Computed values

## monoclinic O2Zr, Cl–Mg complex (Cl_O–Mg_Zr), charge 0, spin 1/2, on the O site with 3 Zr at a mean 2.09 Å, about C1 symmetry, nucleus: Zr with 6 O at 2.05 to 2.25 Å and 1 Cl at 2.67 Å, 5.1 Å from the atom with the most spin
r²SCAN on HSE06 geometries results
remark: this charge is never the stable one; the isotropic part lacks core polarization; in a test radical the isotropic part was over 25% off the all-electron value
⁹¹Zr dipolar hyperfine term T (A∥ = a_iso + 2T): -1.91 MHz